Computed values

Task: estimate the PET-OMAD-S (machine-learned potential) result for delafossite copper(I) aluminate (R3̄m, rhombohedral) (+2.4% biaxial strain in the (0001) plane).
Answer: elastic strain energy 11.47 meV/atom and ⟨σ_∥⟩ (tension positive) 7.362 GPa

Task: estimate the PET-MAD-S 1.6 (machine-learned potential) result for Mg4SnN4 (P-43m).
Answer: isotropic aggregate V_P 7.817 km/s, aggregate shear-wave velocity V_S 4.821 km/s and Debye characteristic temperature from elastic data 673.5 K

Task: estimate the bond-order (force field) result for Cd₃SeTe₂ (I4̄m2, tetragonal) (+1.6% biaxial strain in the (001) plane).
Answer: volume per atom 32.1 A^3/atom

Q: What does r²SCAN give for InGa₂AlSb₄ (Pmm2, orthorhombic)?
A: The harmonic mean of the directional hole effective masses is 0.092 mₑ.